First-principles data

Ca₃AlN₃ in #14 | r2SCAN | effective mass of holes at 41° to the bc-plane normal 3.9 m0 | mh* (41° from c) 5.1 m0 | mh* along b 7.4 m0
LiBiO3 in Pccn | r2SCAN | mh* along b 1.2 m0 | hole eff. mass (a direction) 5.3 m0 | m*h,∥c 19 m0
CaSO₃ in #14 | r2SCAN | hole eff. mass (a direction) 1.9 m0 | hole effective mass perpendicular to the ab plane 19 m0 | mh* along b 23 m0
K₅H₄Cl in #166 | r2SCAN | effective hole mass parallel to the ab plane 7.5 m0 | m*h,∥c 45 m0
RbAs4O6I in P6/mmm | r²SCAN+rVV10 | effective hole mass parallel to the ab plane 0.67 m0 | m*h,∥c 5.6 m0
Ba₄YMo₃O₁₂ in #71 | r²SCAN+U | hole eff. mass (a direction) 2.0 m0 | m*h,∥c 3.2 m0 | mh* along b 15 m0
Ni₃OF₅ in #1 | r²SCAN+U | hole effective mass at 14° from [11̄1̄] 5.2 m0 | hole effective mass at 4° from [111̄] 9.7 m0
MnV(PO₄)₂ in #11 | r²SCAN+U | hole effective mass at 9° from [101] 1.3 m0 | mh* along b 3.2 m0 | hole effective mass at 29° from [101̄] 9.8 m0
KSrVSe₄ in #11 | r²SCAN+rVV10 | mh* along b 0.39 m0 | hole effective mass at 20° from [101̄] 2.2 m0 | hole effective mass at 4° from [101] 7.3 m0
Cu₂As₂O₇ in #12 | r2SCAN | hole effective mass mh* at 5° from [100] 1.9 m0 | hole effective mass mh* at 5° from the (001) normal 10 m0
BaSr₂Hf₂O₇ in #139 | r2SCAN | effective hole mass parallel to the ab plane 2.5 m0 | m*h,∥c 1.3 m0
C₆H₈NNaO₅ in #46 | r²SCAN+rVV10 | hole eff. mass (a direction) 3.2 m0 | mh* along b 23 m0 | m*h,∥c 43 m0
α-TeI | r²SCAN+rVV10 | mh* (7° from c) 0.91 m0 | effective hole mass along a direction 8 degrees from the crystallographic b axis 2.1 m0 | effective mass of holes at 3° to the bc-plane normal 26 m0
K₃CaMg₂H₉ in #164 | r2SCAN | effective hole mass parallel to the ab plane 2.9 m0 | m*h,∥c 3.1 m0
Ge₃O₄ in #55 | r2SCAN | m*h,∥c 0.61 m0 | hole eff. mass (a direction) 2.5 m0 | mh* along b 4.3 m0
KSnMoF₆ in #143 | r²SCAN+U | effective hole mass parallel to the ab plane 3.5 m0
Na₂ZrGeO₅ in #14 | r2SCAN | mh* along b 0.58 m0
Li₂CdI₄ in #82 | r²SCAN+rVV10 | effective hole mass parallel to the ab plane 1.3 m0 | m*h,∥c 1.5 m0
Rb3I2Br in Immm | r²SCAN+rVV10 | hole eff. mass (a direction) 1.5 m0 | mh* along b 3.0 m0 | m*h,∥c 4.5 m0
C₁₀H₇F₃O₃ in #2 | r²SCAN+rVV10 | effective hole mass along a direction 2 degrees from the crystallographic b axis 3.2 m0
Ga₂SnO₄ in #40 | r2SCAN | mh* along b 1.7 m0 | m*h,∥c 2.4 m0 | hole eff. mass (a direction) 32 m0
low-temperature monoclinic BaBiO₃ in #14 | r2SCAN | mh* along b 0.49 m0 | hole effective mass mh* at 2° from [100] 0.52 m0 | hole effective mass mh* at 2° from the (001) normal 2.2 m0
C₅H₆CdCl₃N₃O₂ in #15 | r²SCAN+rVV10 | mh* along b 5.6 m0 | hole effective mass mh* at 3° from the (001) normal 7.2 m0 | hole effective mass mh* at 3° from [100] 14 m0
BiCO₃ in #166 | r²SCAN+rVV10 | effective hole mass parallel to the ab plane 1.4 m0 | m*h,∥c 0.31 m0
TlFe₂S₂ in #63 | r2SCAN | m*h,∥c 0.55 m0 | hole eff. mass (a direction) 13 m0
C15H9F3O2 in P21 | r²SCAN+rVV10 | hole eff. mass (a direction) 7.7 m0 | mh* along b 30 m0
BaB₂S₄ in #9 | r2SCAN | hole effective mass mh* at 2° from the (001) normal 1.9 m0 | mh* along b 4.2 m0 | hole effective mass mh* at 2° from [100] 5.5 m0
C10H10N8 in P21/c | r²SCAN+rVV10 | mh* along b 1.3 m0 | hole effective mass mh* at 2° from [100] 15 m0
K₂InGaF₆ in #148 | r2SCAN | effective hole mass parallel to the ab plane 2.8 m0 | m*h,∥c 3.3 m0
Cs₂BiGaBr₆ in #87 | r²SCAN+rVV10 | effective hole mass parallel to the ab plane 0.10 m0 | m*h,∥c 0.090 m0
AsF₅ in #194 | r²SCAN+rVV10 | effective hole mass parallel to the ab plane 20 m0 | m*h,∥c 11 m0
PtSiSb in #61 | r2SCAN | mh* along b 0.22 m0 | m*h,∥c 0.25 m0 | hole eff. mass (a direction) 0.28 m0